Calculated properties

Calculations on NiCu3Ag2 [P-3m1] with vdW-DF-cx yield a density of states within about 0.2 eV of the Fermi energy of 0.465 states/eV per atom.
With PBEsol, we obtain for magnesium orthosilicate [Cmc21] ((001) in-plane biaxial strain of -1.2%) an E_strain of 3.036 meV per atom and a direction-averaged in-plane stress σip (positive for tension) of -4.751 GPa.